Simulation summary

the reaction Ti(CH3CH(CH3)O)3(CH3C(CH3)O)* → Ti(CH3CH(CH3)O)3* + CH3C(CH3)O* on Al-terminated γ-TiAl(110) by r2SCAN+rVV10//rev-vdW-DF2 (remark: the same calculation in rev-vdW-DF2 missed its lab check; the barrier may be too low, as DFT didn't follow the whole path; the slab's lower magnetic state isn't used) => activation energy from the adsorbed reactant 1.19 eV
the reaction Mo(NH2)Cp2* → MoCp2(NH)* + H* on Mo/N-terminated β-Mo2N(001) by rev-vdW-DF2 (remark: this method missed its lab check) => activation energy from the adsorbed reactant 1.14 eV
the reaction RhCp(CO)2* → RhCp(CO)* + CO* on Rh(111) precovered with 5.1 O per nm², 1.57 nm² cell by rev-vdW-DF2 (remark: this method missed its lab check on clean surfaces' barriers; the saddle has no imaginary mode on a rigid slab) => activation energy from the adsorbed reactant 0.07 eV, transition-state energy relative to the gas-phase reactant -2.66 eV, transition-state energy relative to that on the clean surface, both referenced to the gas phase 0.46 eV
reaction Al(N(CH3)2)2(Cp)* → Al(N(CH3)2)(Cp)* + N(CH3)2* on Al-terminated Al3Ti(110) by optB88-vdW//rev-vdW-DF2 (remark: the same calculation in rev-vdW-DF2 missed its lab check) => activation energy from the adsorbed reactant 0.44 eV, transition-state energy relative to the gas-phase reactant -2.29 eV
surface reaction Hf(HI)(NH)_ads → Hf(NH)_ads + HI_ads at the Hf/N-terminated (100) surface of HfN by r2SCAN+rVV10//rev-vdW-DF2 (remark: the same calculation in rev-vdW-DF2 missed its lab check; the program warned about an electronic state; freeing the products takes more than this barrier; a reactant or product has no intact minimum; further bonds break past the saddle) => activation energy from the adsorbed reactant 0.59 eV
the reaction CuI* → Cu* + I* on Cu(111) by r2SCAN+rVV10//rev-vdW-DF2 (remark: the same calculation in rev-vdW-DF2 missed its lab check) => activation energy from the adsorbed reactant 0.14 eV, transition-state energy relative to the gas-phase reactant -2.99 eV
the reaction CH3C(C)CH3* → CH3C(C)CH2* + H* on Si-terminated TaSi2(10-12) by optB88-vdW//rev-vdW-DF2 (remark: the same calculation in rev-vdW-DF2 missed its lab check) => activation energy from the adsorbed reactant 0.83 eV
reaction Ru(cyclo[CCHCHCHCH])(Cp)* → Ru(Cp)* + cyclo[CCHCHCHCH]* on Ru(10-15) by r2SCAN+rVV10//rev-vdW-DF2 (remark: the same calculation in rev-vdW-DF2 missed its lab check) => activation energy from the adsorbed reactant 0.67 eV
CH2NH* → CHNH* + H* on Al/Ni-terminated NiAl(110) by r2SCAN+rVV10//rev-vdW-DF2 (remark: the same calculation in rev-vdW-DF2 missed its lab check) => activation energy from the adsorbed reactant 0.33 eV, transition-state energy relative to the gas-phase reactant -1.05 eV
H atom transfer from adsorbed C2H5 to the Al-terminated θ-CuAl2(001) surface, leaving C2H4* by RPBE//rev-vdW-DF2 => activation energy from the adsorbed reactant 1.34 eV
*SiH2OH → *SiHOH + *H on Mo3Si(110) (Si-terminated) by optB88-vdW//rev-vdW-DF2 (remark: the same calculation in rev-vdW-DF2 missed its lab check; the top lies below the separated reactants or products) => activation energy from the adsorbed reactant 0.09 eV
cyclo[CH(SiCl3)CHCHCHCH](a) → cyclo[CH(SiCl2)CHCHCHCH](a) + Cl(a) step on a NbSi2(10-12) slab with Si termination by rev-vdW-DF2 (remark: this method missed its lab check; the surface itself rearranges) => activation energy from the adsorbed reactant 1.36 eV, transition-state energy relative to the gas-phase reactant -0.03 eV
the reaction MoCl4* → MoCl3* + Cl* on Mo(110) precovered with 5.3 H per nm², 1.12 nm² cell by r2SCAN+rVV10//rev-vdW-DF2 (remark: the same calculation in rev-vdW-DF2 missed its lab check on clean surfaces' barriers; it may split as it lands; the barrier may be too low, as DFT didn't follow the whole path) => activation energy from the adsorbed reactant 0.30 eV
the reaction SiFN(CH3)2* → N(CH3)2* + SiF* on Co/Si-terminated CoSi(100) by rev-vdW-DF2 (remark: this method missed its lab check) => activation energy from the adsorbed reactant 1.04 eV
AlCl4* → AlCl3* + Cl* on Al/Rh-terminated RhAl(110) by optB88-vdW//rev-vdW-DF2 (remark: the same calculation in rev-vdW-DF2 missed its lab check) => activation energy from the adsorbed reactant 0.56 eV
SiHCl* → SiCl* + H* on the Si-terminated C54-TiSi2(111) surface by RPBE//rev-vdW-DF2 => activation energy from the adsorbed reactant 0.70 eV